Task: estimate the ωB97M-V/C-PCM//B3LYP-D4 result for the aqueous cleavage of the W-O bond of WO2(OH)-OWO2OH (a cluster model of WO3) by HF (6 further explicit waters, etchant at 1 mol/L, a path on which the metal first binds the new group) (remark: this method missed its lab check; the metal has fewer neighbors than in many solids, so may react far more easily than its film; the metal may hold too few waters; ωB97M-V's barriers on metals are below measured ones; forms with a further bridge, which can be much lower, were left out).
Answer: Gibbs energy barrier at 25 °C (largest rise from the reactants or any minimum reached first) 72.4 kJ/mol and log10 of the Eyring rate per bond in s⁻¹ (25 °C, 1 mol/L of etchant) 0.1

Q: What does PBE0-D3(BJ)/SMD//B3LYP-D4 give for the aqueous cleavage of the Si-O bond of Si(CH2CH2CF3)(CH3)2-OSiH3 (a cluster model of a silylated oxide or low-k film) by F⁻ (3 additional explicit water molecules, 1 M etchant, associative mechanism) (remark: this method missed its lab check)?
A: The Gibbs energy barrier at 25 °C (largest rise from the reactants or any minimum reached first) is 96.3 kJ/mol and the log10 of the Eyring rate per bond in s⁻¹ (25 °C, 1 mol/L of etchant) is -4.1.

Task: estimate the r²SCAN-D4/SMD//B3LYP-D4 result for W–O bond cleavage in WO2(OH)-OWO2OH (a cluster model of WO3) by HCl in aqueous solution (3 extra explicit H2O, [preassociated etchant] = 1 M, via initial coordination of the entering group to the metal) (remark: this method missed its lab check; the metal has fewer neighbors than in many solids, so may react far more easily than its film; the metal may hold too few waters; ωB97M-V's barriers on metals are below measured ones; forms with a further bridge, which can be much lower, were left out).
Answer: Gibbs energy barrier at 25 °C (largest rise from the reactants or any minimum reached first) 46.8 kJ/mol and log10 of the Eyring rate per bond in s⁻¹ (25 °C, 1 mol/L of preassociated etchant) 4.6

Task: estimate the PBE0-D3(BJ)/SMD//B3LYP-D4 result for Hf-O bond cleavage in the Hf(OH)3-OAl(OH)2(H2O) cluster model of doped or mixed HfO2 by H3PO4 in aqueous solution (3 extra explicit H2O, [etchant] = 1 M, incoming ligand coordinates to the metal first) (remark: this method missed its lab check; the metal has fewer neighbors than in many solids, so may react far more easily than its film; the metal may hold too few waters; ωB97M-V's barriers on metals are below measured ones; forms with a further bridge, which can be much lower, were left out).
Answer: Gibbs energy barrier at 25 °C (largest rise from the reactants or any minimum reached first) 39.7 kJ/mol and log10 of the Eyring rate per bond in s⁻¹ (25 °C, 1 mol/L of etchant) 5.8

Q: What does r²SCAN-D4/SMD//B3LYP-D4 give for the aqueous cleavage of the Si-O bond of SiF3-OSi(OH)3 (a cluster model of SiO2) by HF2⁻ (4 further explicit waters, etchant at 1 mol/L, associative path) (remark: this method missed its lab check)?
A: The Gibbs energy barrier at 25 °C (largest rise from the reactants or any minimum reached first) is 21.7 kJ/mol and the log10 of the Eyring rate per bond in s⁻¹ (25 °C, 1 mol/L of etchant) is 9.0.

Q: What does ωB97M-V/SMD//B3LYP-D4 give for the silicon nitride wet-etch step in which aqueous HF with HCl breaks the Si-N bond of the model cluster Si(NH2)F2-NHSiH3 (3 additional explicit water molecules, 1 M preassociated etchant, associative pathway) (remark: this method missed its lab check; probably overstates the barrier, as another protonated group would leave first; ωB97M-V's Si-N barriers are far below those from measured etch rates)?
A: The Gibbs energy barrier at 25 °C (largest rise from the reactants or any minimum reached first) is 61.1 kJ/mol and the log10 of the Eyring rate per bond in s⁻¹ (25 °C, 1 mol/L of preassociated etchant) is 2.1.

Task: estimate the PBE0-D3(BJ)/SMD//B3LYP-D4 result for the aqueous cleavage of the Sn-O bond of Sn(OH)3-OIn(OH)2(H2O) (a cluster model of an oxide of In, Ga, Zn or Sn, such as IGZO or ITO) by oxalic acid (3 extra explicit H2O, [etchant] = 1 M, incoming ligand coordinates to the metal first) (remark: this method missed its lab check; the metal has fewer neighbors than in many solids, so may react far more easily than its film; the metal may hold too few waters; ωB97M-V's barriers on metals are below measured ones; forms with a further bridge, which can be much lower, were left out).
Answer: Gibbs energy barrier at 25 °C (largest rise from the reactants or any minimum reached first) 71.0 kJ/mol and log10 of the Eyring rate per bond in s⁻¹ (25 °C, 1 mol/L of etchant) 0.4

Task: estimate the PBE0-D3(BJ)/SMD//B3LYP-D4 result for Sc–N bond cleavage in ScCl2(H2O)-NHSc(OH)2(H2O) (a cluster model of ScN) by HF together with H3O⁺ in aqueous solution (3 extra explicit H2O, [preassociated etchant] = 1 M, via initial coordination of the entering group to the metal) (remark: this method missed its lab check; a structure keeps a stray imaginary mode; rough, as its top isn't a saddle; the metal has fewer neighbors than in many solids, so may react far more easily than its film; the metal may hold too few waters; ωB97M-V's barriers on metals are below measured ones; forms with a further bridge, which can be much lower, were left out).
Answer: Gibbs energy barrier at 25 °C (largest rise from the reactants or any minimum reached first) 65.2 kJ/mol and log10 of the Eyring rate per bond in s⁻¹ (25 °C, 1 mol/L of preassociated etchant) 1.4

Q: What does ωB97M-V/SMD//B3LYP-D4 give for the attack of HF(aq) that breaks the Si–N bond of Si(NH2)3-NH2 (a cluster representing silicon nitride) (extra explicit waters: 4, etchant: 1 M, mechanism: associative, path: alternative to the lowest found) (remark: this method missed its lab check; ωB97M-V's Si-N barriers are far below those from measured etch rates)?
A: The Gibbs energy barrier at 25 °C (largest rise from the reactants or any minimum reached first) is 23.5 kJ/mol.

Q: What does r²SCAN-D4/SMD//B3LYP-D4 give for the rupture of the Si–N linkage of Si(OH)3–N(SiH3)2 (a molecular model of silicon nitride) by H3PO4 and H3O⁺ acting together in water (3 additional explicit water molecules, 1 M preassociated etchant, associative pathway) (remark: this method missed its lab check; ωB97M-V's Si-N barriers are far below those from measured etch rates)?
A: The Gibbs energy barrier at 25 °C (largest rise from the reactants or any minimum reached first) is 62.1 kJ/mol and the log10 of the Eyring rate per bond in s⁻¹ (25 °C, 1 mol/L of preassociated etchant) is 1.9.

Task: estimate the ωB97M-V/C-PCM//B3LYP-D4 result for the aqueous cleavage of the Si-Ge bond of SiH3-GeH3 (a cluster model of SiGe) by water (helped by NH3) (3 further explicit waters, etchant at 1 mol/L, direct path with no adduct) (remark: this method missed its lab check; ωB97M-V's barriers for Ge and SiGe are far above those from measured etch rates).
Answer: Gibbs energy barrier at 25 °C (largest rise from the reactants or any minimum reached first) 72.3 kJ/mol and log10 of the Eyring rate per bond in s⁻¹ (25 °C, 1 mol/L of etchant) 0.1

Task: estimate the ωB97M-V/C-PCM//B3LYP-D4 result for the reaction of NH2O⁻(aq) with the low-k SiOCH model cluster Si(OSiH3)(OH)2-CH3 that cleaves the Si–C bond (3 additional explicit water molecules, 1 M etchant, associative mechanism) (remark: this method missed its lab check; B3LYP-D4 and ωB97M-V disagree, so the saddle may be misplaced).
Answer: Gibbs energy barrier at 25 °C (largest rise from the reactants or any minimum reached first) 148.5 kJ/mol and log10 of the Eyring rate per bond in s⁻¹ (25 °C, 1 mol/L of etchant) -13.2